DFT results

When Al2O3S3Si2 (P1) is calculated with r2SCAN (remark: doubtful: the cell and its end members may not have kept one structure), the excess enthalpy over a mechanical mixture of P-31m AlSiO3 and P-31m AlSiS3 is 119.5 meV atom⁻¹.